r2SCAN with HSE06's shift gives amorphous (Al₀.₅La₀.₅)₂O₃ (remark: a learned potential made the glass) a theoretical Tauc gap of 5.56 eV and a refractive index at 633 nm of 1.903.

r2SCAN with HSE06's shift gives amorphous Se-As-Sn-Ge (22 at.% As, 15 at.% Sn and 13 at.% Ge, balance Se) (remark: a learned potential made the glass; this method failed a lab check: Tauc gap, between like materials) a theoretical Tauc gap of 1.09 eV.

r2SCAN with HSE06's shift predicts that amorphous Si56Zr23Sr16Mg5 oxynitride with 54% N (remark: a learned potential made the glass) has a theoretical Tauc gap of 3.73 eV and a refractive index at 633 nm of 2.020.

r2SCAN with HSE06's shift predicts that amorphous Hf51La40Ti9 oxide (remark: a learned potential made the glass) has a theoretical Tauc gap of 4.75 eV and a refractive index at 633 nm of 2.078.